First-principles data

When the etch step *OH + *OH → *O + H2O(g) (H2O forming from OH and a neighbouring OH; once the site has reacted with 2 HCl) on bare α-Al2O3(0001) (1.37 nm² cell) is calculated with transition-state theory on rev-vdW-DF2//r²SCAN+rVV10 (remark: not checked against measurements; the initial surface may have a lower form; the products lie above the transition state), the log10 of the rate constant of crossing the barrier in s⁻¹ (25 °C) is -9.7, the log10 of the rate constant of crossing the barrier in s⁻¹ (250 °C) is 0.4 and the log10 of the rate constant of crossing the barrier in s⁻¹ (600 °C) is 5.7.
We ran PBEsol ΔSCF on r²SCAN+rVV10 geometries on a surface Si atom (bonded to 3 O and C; 1.6 Å below the surface's top heavy atom; one of 4 alike) of non-crystalline SiO2 carrying 4.1 Si-CH3 terminations per nm² of surface (remark: its lab check passed, but had no case like this; one small patch, and a learned potential made the glass) and found that its core-level Si 2p3/2 binding energy (from the vacuum level, calibrated to one measured line) is 107.24 eV and its core-level Si 2p3/2 binding-energy shift (relative to the substrate's own line) is -0.59 eV.
When the band of the antisymmetric Hf-Cl stretch of Cl bonded to Hf (one mode per cell) at the reacting site after the step O-H* + HfCl4 → O-HfCl3* + HCl on Si(100)-2×1 saturated with one OH and one H per dimer (OH groups aligned on one side of the row) (lateral cell size 1.2 nm²) is calculated with rev-vdW-DF2 (remark: the product may have lower forms; less sure, as it couples to atoms that were held), the harmonic wavenumber is 358 cm-1.
When a Zn atom (neighbours O at 1.92, 1.98 and 2.00 Å; H at 1.70 Å; nearest metal Zn at 2.82 Å; 1.7 Å from the defect) at interstitial H (charge -1; as H on metal; nearest metals Zn at 1.7 Å, In at 1.8 Å, Ga at 2.5 Å, Zn at 3.3 Å and Zn at 3.3 Å) in amorphous InGaZnO4 generated with a cooling rate of 270 K/ps is calculated with LAK on r²SCAN geometries (remark: such values missed their lab check; a learned potential made the glass; usually not the lowest form at this charge), the quadrupole coupling C_Q of ⁶⁷Zn is 23.4 MHz and the field-gradient asymmetry η is 0.70.
When the noncentrosymmetric orthorhombic Pca2₁ polymorph of ZrO2 ((101) film, biaxial in-plane strain of -2%) is calculated with r²SCAN+rVV10 (remark: not checked against measurements), the calculated band gap is 4.4 eV.
When the reaction Ni(PF3)* → Ni* + PF3* on Si-terminated NiSi2(111) is calculated with r²SCAN+rVV10//rev-vdW-DF2 (remark: this method puts whole depositions too far uphill), the reaction energy (each species adsorbed separately) is 1.30 eV.
We ran ωB97M-V//ωB97X-D3(BJ) on the precursor complex in the gas-phase ligand metathesis of TaF5 with SiH2Cl2 giving TaClF4 and SiH2ClF (S = 0) (remark: not checked against measurements) and found that its enthalpy at 298 K relative to the separated reactants is -32.0 kJ/mol.
When the activated complex in the gas-phase reaction between C6H5NH2 and Si(NH2)4 yielding NH3 and Si(NH2)3(NHC6H5) (singlet path; second reactant: a molecular model of an amino group; surface modeled: silicon nitride) is calculated with ωB97X-D3(BJ), the Si-N distance (forming bond) is 2.23 Å and the Si-N Mayer bond order (forming bond) is 0.48.